Computed values

According to r2SCAN, the (0001) face of Sc2Hf9N12 (R-3m, no. 166) has a workfunction of 6.41 eV.